{"formula": "Ga1 Ni6 Sn1", "sg": "No. 123", "xc": "r2SCAN", "remark": "metallic, and in good metals electrons carry most of the heat", "bulk modulus divided by modulus of rigidity": 2.17, "longitudinal acoustic velocity [km/s]": 5.72, "shear wave velocity [km/s]": 3.06, "mean sound velocity vm [km/s]": 3.41, "Debye characteristic temperature [K]": 446, "minimum lattice thermal conductivity [W m⁻¹ K⁻¹]": 1.3}
{"formula": "Br8 Sn1 V3", "sg": "No. 166", "xc": "r²SCAN+U+rVV10", "atomic volume [Å³/atom]": 28.1}
{"formula": "Cs1 In1 Te3 Yb1", "sg": "No. 63", "xc": "r²SCAN+rVV10", "intraband plasma frequency [eV]": 1.09, "√⟨v_F²⟩ [×10⁵ m/s]": 1.62, "interconnect figure of merit ρλ [×10⁻¹⁶ Ω m²]": 127, "ħω_p,min [eV]": 0.15, "maximum plasma energy ħω_p [eV]": 1.65, "electrical resistivity times electron mean free path (ρ·λ) for transport along the best axis [×10⁻¹⁶ Ω m²]": 55.9}
{"formula": "C2H6CsF2Ga", "sg": "No. 15", "xc": "r²SCAN+rVV10", "modulus of the gallium nuclear quadrupole coupling e²Qq/h [MHz]": 82.7, "highest Ga NQR frequency [MHz]": 43.0}
{"formula": "Pr2 S6 Tb1 Tl3", "sg": "No. 12", "xc": "r²SCAN+rVV10", "electron band mass [m0]": 0.99}
{"formula": "rhombohedral Th2Fe7", "xc": "r2SCAN", "formation energy per atom [eV atom⁻¹]": 0.04}
{"formula": "Rb2SrOs2O7", "sg": "I4/mmm", "xc": "HSE06", "computed Eg^dir [eV]": 2.31}
{"formula": "Al3 Cu12 Si1", "sg": "No. 123", "xc": "r2SCAN", "width of the hyperbolic region [eV]": 0.00, "interband ε2 averaged over 800–2500 nm": 15}
{"formula": "Cr2 Ge2 Th1", "sg": "No. 139", "xc": "r2SCAN", "single-crystal elastic constant C11 [GPa]": 185, "single-crystal elastic constant C12 [GPa]": 69.3, "single-crystal elastic constant C13 [GPa]": 70.8, "single-crystal elastic constant C33 [GPa]": 177, "single-crystal elastic constant C44 [GPa]": 66.2, "single-crystal elastic constant C66 [GPa]": 67.8}
{"formula": "Ba1 Ga3 Pd2", "sg": "No. 63", "xc": "r2SCAN", "real dielectric function ε1(633 nm)": -2.8, "imaginary dielectric function ε2(633 nm)": 19}
{"formula": "Ca1 Pt1 Y1 Zn1", "sg": "No. 38", "xc": "r2SCAN", "Y 4d orbital occupancy per atom": 2.2, "occupied Y 4d band center relative to the Fermi level [eV]": -2.23, "Pt 5d orbital occupancy per atom": 9.2, "occupied Pt 5d band center relative to the Fermi level [eV]": -3.41, "Zn 3d orbital occupancy per atom": 10, "occupied Zn 3d band center relative to the Fermi level [eV]": -7.51}
{"formula": "Bi1 Ir1 Mg4", "sg": "No. 15", "xc": "r2SCAN", "Ir 5d orbital occupancy per atom": 8.8, "occupied Ir 5d band center relative to the Fermi level [eV]": -2.34, "Bi 6s orbital occupancy per atom": 1.9, "occupied Bi 6s band center relative to the Fermi level [eV]": -11.26, "Bi 6p orbital occupancy per atom": 4.8, "occupied Bi 6p band center relative to the Fermi level [eV]": -2.73}
{"formula": "SrIrSn3", "sg": "I4mm", "xc": "r2SCAN", "interband ε2 averaged over 800–2500 nm": 36}
{"formula": "Mo2 Nb1 Ti1", "sg": "No. 225", "xc": "r2SCAN", "remark": "metallic, and in good metals electrons carry most of the heat", "bulk modulus divided by modulus of rigidity": 5.17, "longitudinal acoustic velocity [km/s]": 5.45, "shear wave velocity [km/s]": 2.14, "mean sound velocity vm [km/s]": 2.42, "Debye characteristic temperature [K]": 285, "minimum lattice thermal conductivity [W m⁻¹ K⁻¹]": 0.85}
{"formula": "Au1 Ca2 Sb1", "sg": "No. 225", "xc": "r²SCAN+rVV10", "nearest-neighbour Ca–Au distance [angstrom]": 3.22, "nearest-neighbour Ca–Sb distance [angstrom]": 3.22}
{"formula": "Hf1 La2 O5", "sg": "No. 63", "xc": "r²SCAN shifted to the HSE06 gap", "E_onset (direct absorption, α = 1/μm) [eV]": 5.48, "computed absorption threshold measured from the band-gap energy [eV]": 0.44, "E_onset (direct absorption, α = 10/μm) [eV]": 6.22, "direct-transition absorption coefficient α(589 nm) [per μm]": 0.00, "ideal solar cell efficiency η (thickness L = 0.5 μm, direct absorption) [%]": 0.0}